bare α-Al2O3(0001), ordered monolayer of the phosphonic acid C18H39O3P (R-PO(OH)2 → RPO3H* + H*, R = octadecyl, H* on a surface anion), 2.56 molecules per nm², 1 per cell by optB88-vdW on rev-vdW-DF2 geometries (remark: not checked against measurements; protons moved, so the layer isn't quite the equation's product; includes a rearrangement of the surface) → SAM formation energy per molecule vs the unfunctionalized surface and gas-phase precursor (negative if exothermic) -6.39 eV
clean Cu(100) single-crystal surface, ordered monolayer of the alkyne C6H10 (R-C≡CH → RCC* + ½ H2, R = butyl), 2-molecule cell, 5.26 molecules/nm² by rev-vdW-DF2 (remark: not checked against measurements) → SAM formation energy per molecule vs the unfunctionalized surface and gas-phase precursor (negative if exothermic) -1.28 eV, monolayer formation energy per unit area from the uncoated surface and the gas (negative if favourable) -6.7 eV/nm², φ (uncoated substrate) 4.82 eV
clean Mo(110) single-crystal surface, ordered monolayer of the amine C8H19N (R-NH2 → RNH2*, R = octyl), 1-molecule cell, 4.77 molecules/nm² by rev-vdW-DF2 (remark: not checked against measurements) → SAM formation energy per molecule vs the unfunctionalized surface and gas-phase precursor (negative if exothermic) -1.61 eV, monolayer formation energy per unit area from the uncoated surface and the gas (negative if favourable) -7.7 eV/nm², φ (uncoated substrate) 4.83 eV
clean W(110) single-crystal surface, ordered monolayer of the amine C8H19N (R-NH2 → RNH2*, R = octyl), 1-molecule cell, 3.54 molecules/nm² by BEEF-vdW on rev-vdW-DF2 geometries (remark: not checked against measurements) → SAM formation energy per molecule vs the unfunctionalized surface and gas-phase precursor (negative if exothermic) -1.32 eV, φ (uncoated substrate) 5.06 eV